First-principles data

Compound & Space group & Theory & Result \\
\hline
Y$_4$RuPt$_3$ & P4/mmm & r2SCAN & Bader volume averaged over Y sites 14.3 Å³; Bader volume averaged over Ru sites 25.7 Å³; Bader volume averaged over Pt sites 27.4 Å³ \\
ZnNi$_2$AsO$_6$ & P1 & r²SCAN+U & elastic constant C$_{11}$ 334 GPa; elastic constant C$_{12}$ 154 GPa; elastic constant C$_{13}$ 118 GPa; elastic constant C$_{22}$ 321 GPa; elastic constant C$_{23}$ 112 GPa; elastic constant C$_{33}$ 289 GPa \\
MgCu2Zn & Fm-3m & r2SCAN & elastic constant C$_{11}$ 120 GPa; elastic constant C$_{12}$ 93.5 GPa; elastic constant C$_{44}$ 79.6 GPa \\
SrMg$_2$Si$_2$ & P2$_1$/m & r2SCAN & imaginary part of the interband dielectric function at 0.5 eV 28; imaginary part of the interband dielectric function at 0.75 eV 11; imaginary part of the interband dielectric function at 1 eV 7.4; imaginary part of the interband dielectric function at 1.25 eV 5.8; imaginary part of the interband dielectric function at 1.5 eV 6.9; imaginary part of the interband dielectric function at 2 eV 13 \\
La$_3$Pt$_2$Zn$_4$ & C2/m & r2SCAN & R at λ = 450 nm 42 %; R at λ = 550 nm 59 %; R at λ = 633 nm 71 %; R at λ = 650 nm 72 % \\
MnPd$_6$Zn$_5$ & Cmmm & r2SCAN & logarithmic derivative of the magnetic moment with respect to volume 0.21; B 156 GPa \\
MgNbNi6 & P4/mmm & r2SCAN & Drude plasma frequency 2.57 eV; Fermi-surface rms average of v$_F$ 2.36 ×10⁵ m/s; bulk resistivity × electron mean free path 23.7 ×10⁻¹⁶ Ω m²; lowest plasma frequency ω$_p$ 1.58 eV; maximum Drude plasma frequency 2.94 eV; resistivity × MFP along the best axis 20.0 ×10⁻¹⁶ Ω m² \\
CsRb3Hg2Pb2 & Pm & r2SCAN & E$_{form}$ -0.31 eV/atom \\
CoNi$_5$Pt$_2$ & C2/m & r2SCAN & n(Co 3d) per atom summed over filled states 7.7; normalized first moment of the occupied Co 3d projected density of states about E$_F$ -2.70 eV; n(Ni 3d) per atom summed over filled states 8.8; normalized first moment of the occupied Ni 3d projected density of states about E$_F$ -2.24 eV; n(Pt 5d) per atom summed over filled states 9.0; normalized first moment of the occupied Pt 5d projected density of states about E$_F$ -4.09 eV \\
Sr2Pt6SbAs & Pmmn & r2SCAN & N_4d(E$_F$) of Sr in states/(eV·Sr atom) 0.19; N_5d(E$_F$) of Pt in states/(eV·Pt atom) 0.32; N_5s(E$_F$) of Sb in states/(eV·Sb atom) 0.032; N_5p(E$_F$) of Sb in states/(eV·Sb atom) 0.32; N_4s(E$_F$) of As in states/(eV·As atom) 0.034; N_4p(E$_F$) of As in states/(eV·As atom) 0.30 \\
C$_{20}$H$_{20}$I$_3$N$_4$O$_2$Re & P$\bar{1}$ & r²SCAN+rVV10 & energy above the convex hull 229 meV/atom; E$_{coh}$ 4.88 eV/atom; volumetric mass density 2.43 g/cm^3; formation enthalpy with spin-orbit coupling -0.117 eV/atom \\
calcium sulfoaluminate & I$\bar{4}$ & r2SCAN & elastic constant C$_{11}$ 108 GPa; elastic constant C$_{12}$ 57.2 GPa; elastic constant C$_{13}$ 61.8 GPa; elastic constant C$_{33}$ 109 GPa; elastic constant C$_{44}$ 43.8 GPa; elastic constant C$_{66}$ 43.3 GPa \\
Pd$_7$Ga & Fm$\bar{3}$m & r2SCAN & N_4d(E$_F$) of Pd in states/(eV·Pd atom) 1.46; N_4s(E$_F$) of Ga in states/(eV·Ga atom) 0.13; N_4p(E$_F$) of Ga in states/(eV·Ga atom) 0.17 \\
Y$_8$ZnC$_4$ & C2/m & r2SCAN & E$_{form}$ -0.32 eV/atom \\
LaEuZr$_2$O$_7$ & Imma & r2SCAN & saturation magnetisation μ_0M_s 0.45 T \\
Na4PuO4(OH)3·2H2O & P-1 & r2SCAN & computed band gap 2.30 eV \\
Bi2Se3 & C2/m & r²SCAN+rVV10 & Bader volume averaged over Bi sites 25.1 Å³; Bader volume averaged over Se sites 31.2 Å³ \\
TiIr$_4$Zn$_2$Sn & P4/mmm & r2SCAN & imaginary part of the interband dielectric function at 0.5 eV 74; imaginary part of the interband dielectric function at 0.75 eV 22; imaginary part of the interband dielectric function at 1 eV 15; imaginary part of the interband dielectric function at 1.25 eV 15; imaginary part of the interband dielectric function at 1.5 eV 16; imaginary part of the interband dielectric function at 2 eV 24 \\
ordered Ba$_{0.5}$Ca$_{0.5}$BeBO$_3$F & P$\bar{3}$c1 & r2SCAN & nearest-neighbour B–O distance 1.38 Å; nearest-neighbour Be–F distance 1.61 Å; nearest-neighbour Ca–O distance 2.36 Å; nearest-neighbour Ba–F distance 2.74 Å \\
Y$_8$Bi$_3$Te$_4$Se & R$\bar{3}$m & r²SCAN+rVV10 & E$_{form}$ -1.46 eV/atom \\
Ba$_2$Ni$_5$Zn$_{12}$ & R$\bar{3}$m & r2SCAN & ⟨q$_{Bader}$⟩(Ba) 1.09 e; ⟨q$_{Bader}$⟩(Ni) -0.31 e; ⟨q$_{Bader}$⟩(Zn) -0.05 e \\
C$_4$H$_{20}$MnN$_4$Te$_2$ & C2/c & HSE06 & computed direct band gap 2.39 eV; computed fundamental gap including spin–orbit effects 2.27 eV \\
Ag$_6$W$_3$O$_8$(TeO$_3$)$_4$ & C2/c & HSE06 & computed direct band gap 3.92 eV; computed fundamental gap including spin–orbit effects 3.79 eV; computed spin-orbit-corrected direct band-gap energy 3.83 eV \\
Cu$_3$Ag$_5$ & P4mm & r2SCAN & real part of the dielectric function at 633 nm -14; imaginary part of the dielectric function at 633 nm 2.8 \\